Cu2HgZrSe2Te2 (Fmm2, #42) | LDA | calculated smallest direct gap: 0.303 eV
BaRh3Al2 (P6/mmm, #191) | GGA-PBEsol | lowest optical phonon at the zone centre (negative if imaginary): 40.97 cm⁻¹
Pb4SSeTe2 (P3m1, #156), in the Hg4SSeTe2 lattice | GGA-PBEsol | density of states within about 0.2 eV of the Fermi level: 0.297 states/eV per atom
La3FeGe (P4mm, #99) | GGA-PBEsol | density of states within about 0.2 eV of the Fermi level: 0.512 states/eV per atom
NiPtAl2 (P4/mmm, #123), +0.8% [001] uniaxial strain | GAM (remark: without LO-TO splitting) | highest zone-center phonon: 351 cm⁻¹
LaAgInGa2 (C2) | OFR2 | volume: 21.7 Å³ per atom
In4AlP4Sb (Imm2, #44), +1.5% [010] uniaxial strain | r²SCAN | volume: 26.4 Å³ per atom
YRuAl (P-62m, #189) | GGA-PBEsol (remark: without LO-TO splitting) | highest zone-center phonon: 326 cm⁻¹